Calculated properties

| compound | space group | system | theory | remark | result |
|---|---|---|---|---|---|
| Mg₃Cd₃Zn₂S₈ | P4̄, #81 | Ag_Mg (site 1 of 2), 1 in 6 | MS1 | doubtful: it includes the strain energy of another functional's geometry | energy of substitution 4.0 eV |
| SrZn2P2 | I4/mmm | - | SevenNet-0 (machine-learned potential) | - | ΔH_f -0.7 eV atom⁻¹ |
| ScCu₂InO₄ | C2/m, #12 | Ag_Cu (site 2 of 3), 1 in 8 | HISS | - | calculated widest gap in the density of states around E_F 3.292 eV; calculated highest occupied to lowest unoccupied eigenvalue gap 3.292 eV |
| 4H-silicon carbide | - | Se_Si (site 2 of 2), 1 in 16 | WC | doubtful: it includes the strain energy of another functional's geometry | energy of substitution 6.0 eV |
| Sb₂Te₂Se₃ | C2/m, #12 | - | HSE06+D3(BJ) | doubtful: the cell and its end members may not have kept one structure | mixing energy relative to Sb₂Te₅ and Sb₂Se₅ in the C2/m structure -12.57 meV/atom |
| RhCu₅ | C2/m, #12 | (0 1 0) slab, 5.4 Å film | PBEsol | - | work function Φ 4.9 eV |
| Fe₄PtNi | P2/m, #10 | - | PBEsol | - | volume 12 A^3/atom |
| MgZn3W4O16 | C2 | - | HSE06 | - | volume 11 A^3/atom |
| Mg₂SnSiN₄ | I4̄, #82 | under -1.5% of biaxial strain in the (001) plane | r2SCAN+D3(BJ)-ATM | - | calculated widest gap in the density of states around E_F 2.705 eV; calculated highest occupied to lowest unoccupied eigenvalue gap 2.705 eV |
| Fe₂Co₃Ni₂ | - | thin (100)-oriented layer, about 8 Å thick (on the ordered crystal's own axes), with Cu for the outermost Fe | PBEsol | - | work function Φ 4.6 eV |
| double perovskite Ca₂ScSbO₆ | - | - | r2SCAN | - | volume 12 A^3/atom |
| Sc₅As₄Se | Immm, #71 | (0 1 0) slab, 8.1 Å film | r2SCAN | - | mean nearest-neighbor separation 2.671 Å; z_max − z_min of the slab's atomic positions 5.710 Å; minimum distance between any two atoms 2.598 Å |
| Rh₂Co₃Ni | P3m1, #156 | - | PBEsol | without LO-TO splitting | highest phonon wavenumber at q = 0 (without LO–TO splitting) 305 cm-1 |
| LaAu₄AgGa₂ | R3̄m, #166 | (112̄0) slab, 11.1 Å film | HSEsol | doubtful: it includes the strain energy of another functional's geometry | specific surface energy 1.0 J m-2 |
| FeNi₆ | I4/mmm, #139 | - | r2SCAN | - | electronic density of states near the Fermi level (within about 0.2 eV) 1.027 states/eV per atom; near-E_F spin polarization -74.06 %; max. atomic spin moment m_s 2.968 Bohr magnetons |
| Ga₂AlN₂P | Imm2, #44 | (1 0 0) slab, 10.2 Å film | HISS | - | calculated band gap 3.2 eV |
| TaCo₄Al₅ | P4/mmm, #123 | (1 0 1) slab, 11.1 Å film | r2SCAN | - | electronic density of states near the Fermi level (within about 0.2 eV) 0.592 states/eV per atom |
| NiAs-type IrSn | - | (0 1 0) slab, 10.3 Å film | PBEsol | - | electronic density of states near the Fermi level (within about 0.2 eV) 0.435 states/eV per atom |
| MgZn₃S₂Te₂ | P3m1, #156 | Al_Mg (next to 3 S and 1 Te), 1 in 6 | r2SCAN+D3(BJ)-ATM | doubtful | cell spin magnetic moment 0.163 Bohr magnetons; max. atomic spin moment m_s 0.028 Bohr magnetons |
| W3As5Br | C2/m | close pair | r2SCAN+rVV10 | - | electronic density of states near the Fermi level (within about 0.4 eV) 0.411 states/eV per atom |
| Sc₇Co₂Se₂ | Imm2, #44 | (0 1 0) slab, 20.7 Å film | HSE06 | doubtful: it includes the strain energy of another functional's geometry | specific surface energy 1.8 J m-2 |
| Bi3SbS2Te4 | Pm | sheet, 2 layers | r2SCAN+D3(BJ) | - | cleavage energy 0.3 J m-2 |
| Hf₂Ti₃Ge₄ | P2₁/c, #14 | (0 1 0) slab, 13.7 Å film | PET-OMAD-S (machine-learned potential) | - | specific surface energy 2.2 J m-2 |
| BaMn₂Bi₂ | I4/mmm, #139 | - | PBEsol | not the ground state | volume 27 A^3/atom |